Simulation summary

| formula | symmetry | case | functional | substitution energy [eV] |
|---|---|---|---|---|
| ZnSnSi2O7 | C2 | B replacing Si (BSi), 1 in 6 | PET-OMat-S+D3(BJ) (machine-learned potential) | 3.7 |